Calculations on La3Au5Zn6 (Immm) with DFT-r2SCAN yield a unscreened plasma energy of free electrons of 3.86 eV, a least unscreened plasma energy over polarisations of 3.22 eV, a lowest plasmon of 11.97 eV, a plasmonic quality −ε1/ε2 at 633 nm of 0.51, a sunlight absorbed by an opaque piece of 34 % and a daylight through a 10 nm film of 28 %.

Calculations on the Sr-Mg-Pd compound SrMg$_{4}$Pd (Pmma) with DFT-r2SCAN yield a unscreened plasma energy of free electrons of 4.78 eV, a least unscreened plasma energy over polarisations of 3.93 eV, a lowest plasmon of 9.49 eV, a plasmonic quality −ε1/ε2 at 633 nm of 0.81, a sunlight absorbed by an opaque piece of 25 % and a daylight through a 10 nm film of 33 %.

With DFT-r2SCAN, we obtain for the Ta-W-Mn compound Ta$_{3}$WMn$_{2}$ (P4/mmm) a unscreened plasma energy of free electrons of 5.09 eV, a least unscreened plasma energy over polarisations of 4.52 eV, a lowest plasmon of 22.78 eV, a sunlight absorbed by an opaque piece of 41 %, a daylight through a 10 nm film of 14 % and a width of hyperbolic range of 0.00 eV.

With DFT-r2SCAN, we obtain for the Ba-In-Ga compound BaIn$_{4}$Ga$_{2}$ (Cmmm) a unscreened plasma energy of free electrons of 5.39 eV, a least unscreened plasma energy over polarisations of 4.95 eV, a lowest plasmon of 10.96 eV, a plasmonic quality −ε1/ε2 at 633 nm of 0.67, a sunlight absorbed by an opaque piece of 25 % and a daylight through a 10 nm film of 16 %.

Calculations on the Rh-Pd-Pt compound RhPdPt (P3m1) with DFT-r2SCAN yield a unscreened plasma energy of free electrons of 7.27 eV, a least unscreened plasma energy over polarisations of 6.75 eV, a plasmonic quality −ε1/ε2 at 633 nm of 1.0, a sunlight absorbed by an opaque piece of 20 %, a daylight through a 10 nm film of 16 % and a width of hyperbolic range of 0.00 eV.

Calculations on the Sc-Pd-Al compound ScPdAl$_{3}$ (Pnma) with DFT-r2SCAN yield a unscreened plasma energy of free electrons of 3.74 eV, a least unscreened plasma energy over polarisations of 2.37 eV, a lowest plasmon of 15.44 eV, a plasmonic quality −ε1/ε2 at 633 nm of 0.05, a sunlight absorbed by an opaque piece of 41 % and a daylight through a 10 nm film of 24 %.

Calculations on the Rh-Pd-Zn-Ga compound RhPdZnGa (P4mm) with DFT-r2SCAN yield a unscreened plasma energy of free electrons of 5.53 eV, a least unscreened plasma energy over polarisations of 4.81 eV, a lowest plasmon of 13.92 eV, a plasmonic quality −ε1/ε2 at 633 nm of 0.20, a sunlight absorbed by an opaque piece of 42 % and a daylight through a 10 nm film of 34 %.

With DFT-r2SCAN, we obtain for the Ta-Mo compound TaMo$_{5}$ (P4/mmm) a unscreened plasma energy of free electrons of 7.25 eV, a least unscreened plasma energy over polarisations of 7.02 eV, a lowest plasmon of 10.98 eV, a sunlight absorbed by an opaque piece of 35 %, a daylight through a 10 nm film of 15 % and a width of hyperbolic range of 0.00 eV.

With DFT-r2SCAN, we obtain for the Hf-Mo-Pd compound Hf$_{4}$MoPd (P4/mmm) a unscreened plasma energy of free electrons of 4.42 eV, a least unscreened plasma energy over polarisations of 3.54 eV, a lowest plasmon of 12.82 eV, a plasmonic quality −ε1/ε2 at 633 nm of 0.01, a sunlight absorbed by an opaque piece of 40 % and a daylight through a 10 nm film of 24 %.

With DFT-r2SCAN, we obtain for Y6Zn5Sn (Immm) a unscreened plasma energy of free electrons of 2.95 eV, a least unscreened plasma energy over polarisations of 2.62 eV, a lowest plasmon of 12.89 eV, a sunlight absorbed by an opaque piece of 46 %, a daylight through a 10 nm film of 23 % and a width of hyperbolic range of 0.00 eV.

Calculations on the Nb-W-Pt compound Nb$_{14}$WPt (Cmmm) with DFT-r2SCAN yield a unscreened plasma energy of free electrons of 5.76 eV, a least unscreened plasma energy over polarisations of 5.05 eV, a lowest plasmon of 11.24 eV, a plasmonic quality −ε1/ε2 at 633 nm of 0.33, a sunlight absorbed by an opaque piece of 31 % and a daylight through a 10 nm film of 18 %.

Calculations on the La-Y-Mg compound La$_{2}$YMg$_{9}$ (R$\bar{3}$m) with DFT-r2SCAN yield a unscreened plasma energy of free electrons of 3.31 eV, a least unscreened plasma energy over polarisations of 3.24 eV, a lowest plasmon of 10.64 eV, a plasmonic quality −ε1/ε2 at 633 nm of 0.57, a sunlight absorbed by an opaque piece of 33 % and a daylight through a 10 nm film of 27 %.

Calculations on La2Cu2Ge3 (Cmcm) with DFT-r2SCAN yield a unscreened plasma energy of free electrons of 2.37 eV, a least unscreened plasma energy over polarisations of 1.45 eV, a lowest plasmon of 14.37 eV, a sunlight absorbed by an opaque piece of 49 %, a daylight through a 10 nm film of 21 % and a width of hyperbolic range of 0.00 eV.

With DFT-r2SCAN, we obtain for YIr6Ge3Si (P-6m2) a unscreened plasma energy of free electrons of 2.80 eV, a least unscreened plasma energy over polarisations of 2.56 eV, a lowest plasmon of 21.75 eV, a sunlight absorbed by an opaque piece of 49 %, a daylight through a 10 nm film of 24 % and a width of hyperbolic range of 0.00 eV.

Calculations on CdDyNi$_4$ (#216) with DFT-r2SCAN yield a unscreened plasma energy of free electrons of 3.42 eV, a lowest plasmon of 8.99 eV, a plasmonic quality −ε1/ε2 at 633 nm of 0.61, a sunlight absorbed by an opaque piece of 38 %, a daylight through a 10 nm film of 29 % and a mean interband ε2 from 800 to 2500 nm of 51.

With DFT-r2SCAN, we obtain for Sc6Mg2O (Fm-3m) a unscreened plasma energy of free electrons of 2.56 eV, a lowest plasmon of 3.70 eV, a width of clear window above plasmon of 0.00 eV, a plasmonic quality −ε1/ε2 at 633 nm of 0.56, a sunlight absorbed by an opaque piece of 44 % and a daylight through a 10 nm film of 42 %.

With DFT-r2SCAN, we obtain for the Zr-Rh-Ga compound Zr$_{2}$Rh$_{2}$Ga$_{3}$ (C2/m) a unscreened plasma energy of free electrons of 4.16 eV, a least unscreened plasma energy over polarisations of 2.73 eV, a lowest plasmon of 16.00 eV, a plasmonic quality −ε1/ε2 at 633 nm of 0.03, a sunlight absorbed by an opaque piece of 45 % and a daylight through a 10 nm film of 28 %.

With DFT-r2SCAN, we obtain for the lanthanum gallium germanide La$_{2}$Ga$_{3}$Ge (Fmmm) a unscreened plasma energy of free electrons of 3.38 eV, a least unscreened plasma energy over polarisations of 2.92 eV, a lowest plasmon of 13.26 eV, a plasmonic quality −ε1/ε2 at 633 nm of 0.27, a sunlight absorbed by an opaque piece of 48 % and a daylight through a 10 nm film of 32 %.

With DFT-r2SCAN, we obtain for the calcium cobalt silicide CaCoSi$_{2}$ (Cmcm) a unscreened plasma energy of free electrons of 4.03 eV, a least unscreened plasma energy over polarisations of 3.30 eV, a lowest plasmon of 16.27 eV, a plasmonic quality −ε1/ε2 at 633 nm of 0.17, a sunlight absorbed by an opaque piece of 49 % and a daylight through a 10 nm film of 41 %.